Simulation summary

Na+In co-substituted ZnO in the zinc blende structure (cation site fractions: Na 8.33%, In 8.33%), stress-free, one quasi-random Zn40Na4In4O48 cell
functional: r2SCAN+rVV10
remark: the same calculation in HSE06 missed its lab check
computed energy gap (counting any defect levels): 0.8 eV

(111)-oriented polar orthorhombic HfO2 (space group Pca2_1) between short-circuited (0001)-oriented cobalt electrodes, 6 cation planes thick, hcp Co strained to fit the film, abrupt single-domain model, polarization counted from cubic fluorite
functional: RPBE on r2SCAN+rVV10 geometries
remark: not checked against measurements; an electrode reconstructed
normal component of the electric field within the film (negative if directed against the polarisation): 0.7 MV/cm